DFT results

HSE06 hybrid DFT predicts that LiOsCl6 in R-3 has a volume of 23.9 Å³/atom. HSE06 hybrid DFT predicts that NiCrSb₂ in P6₃/mmc (remark: not the ground state) has a formation energy from the elements of -0.14 eV per atom. rev-vdW-DF2 predicts that FePtF6 in P-31c (no spin) (remark: doubtful: the gap is so narrow that the bands may be crossed or inverted) has a calculated bandgap energy of 0.10 eV. r2SCAN meta-GGA predicts that IrRh₅Al₈ in P2/m (biaxially strained by -0.75% in the (001) plane) has a lattice constant a of 7.096 Å, a lattice parameter b of 4.161 Å, a lattice parameter c of 7.293 Å, a calculated density of 7.545 g/cc, an average nearest-neighbour interatomic distance of 2.499 Å and a minimum distance from Al to its nearest neighbors of 2.477 Å. HSE06 hybrid DFT predicts that Si₃Ge₅ in R3m (biaxially strained by +3% in the (0001) plane) has an out-of-plane strain ε⊥ for the (0001) orientation of -0.924 %. HSE06+D3(BJ) gives Hf3TiS4Se4 in P-3m1 (remark: doubtful: it includes the strain energy of another functional's geometry) a formation energy from the elements of -1.62 eV per atom. DFT (PBEsol) gives Ti₃NiS₆ in R3̄ a density of electronic states g(E) within roughly 0.2 eV on either side of the Fermi level of 0.362 states/eV per atom. r²SCAN+D3(BJ) predicts that SrPtCl₆ in R3̄m (at the lattice parameters of SrPtBr₆) (remark: doubtful) has a me* of 0.65 m_0. PET-OMAD-S (machine-learned potential) predicts that W₃Si₅C₈ in P3m1 has a formation energy from the elements of 0.17 eV per atom. mBJ gives Rb₂InBiCl₆ in R3 a me* of 0.75 m_0. PET-OMat-S (machine-learned potential) predicts that MgCd₂Hg₂Te₅ in Imm2 has a volume of 36.2 Å³/atom. MACE-MPA-0 (machine-learned potential) gives BeAu2SiTe4 in I-42m a formation energy from the elements of -0.08 eV per atom. HSE06 hybrid DFT gives ZrGa₂F₈ in C2/m a formation energy from the elements of -3.08 eV per atom. r2SCAN meta-GGA predicts that KClF₆ in R3̄m (biaxially strained by +0.8% in the (112̄0) plane) (remark: doubtful) has a harmonic average of the effective mass of holes over crystal directions of 4.274 m_0. PET-OMAD-S (machine-learned potential) predicts that MgPd5Al4 in P4/mmm has a stiffness matrix element C44 of 76.05 GPa, a ν_VRH of 0.339, a polycrystalline longitudinal sound velocity of 5.071 km/s, an aggregate shear-wave velocity VS of 2.501 km/s and a Debye temperature from elastic constants of 343.6 K. r2SCAN meta-GGA predicts that FeB in Pnma has a magnetic moment of 1.02 μB/atom. When it is measured, the saturation moment per atom is 0.56 μB (extrapolated to 0 K). HSE06 hybrid DFT predicts that SrAuO2 in R-3m has a min. optical phonon freq. at Γ (imag. as negative) of 106.7 cm⁻¹. DFT (PBEsol) predicts that Al₅GaN₅As in P1 has a min. optical phonon freq. at Γ (imag. as negative) of 157.7 cm⁻¹. r2SCAN meta-GGA predicts that Pt₄Ni₃PdAu₄Al₄ in I4mm has a formation energy from the elements of -0.51 eV per atom. HSE06+D3 gives C₂₀H₈Se₂ in P2₁/c a calculated density of 1.987 g/cc, an average nearest-neighbour interatomic distance of 1.259 Å, a lattice constant a of 9.928 Å, a lattice parameter b of 4.329 Å, a lattice parameter c of 17.60 Å and a lattice parameter β (conventional cell) of 116.2 degrees. HSE06 hybrid DFT predicts that Ir₂Co₃PtAl₂ in Pmmm (biaxially strained by +1% in the (001) plane) has a density of electronic states g(E) within roughly 0.2 eV on either side of the Fermi level of 0.253 states/eV per atom, a spin polarization near EF of -27.51 % and a maximum local spin moment of 2.145 μ_B. r2SCAN meta-GGA gives RbZnCrF6 in P312 a formation energy from the elements of -2.95 eV per atom. DFT (PBEsol) predicts that LiAgIn₂Se₄ in I4̄ has a harmonic average of the effective mass of holes over crystal directions of 0.377 m_0, a G_Hill of 13.63 GPa, a VRH Young's modulus of 36.83 GPa, a stiffness matrix element C11 of 51.19 GPa and a stiffness matrix element C12 of 35.12 GPa. DFT (PBEsol) gives InAl₃P₂SbAs in Cm (+2% (100) biaxial strain, out-of-plane dimension fixed) a calculated lowest direct band-gap energy E_dir of 0.671 eV.